DFT results

Task: estimate the r2SCANh result for La8Ga16O35S (Cm).
Answer: magnetic moment 0.00 μB/atom

Task: estimate the r2SCAN result for sodium strontium manganese oxide (NaSr$_5$Mn$_6$O$_{18}$) (P6$_3$/mcm, No. 193).
Answer: magnetic moment 0.00 μB/atom